FrKBr2 in R-3m, rhombohedral, keeping the FrKI2 lattice
functional: LDA (VWN)
calculated band gap: 3.30 eV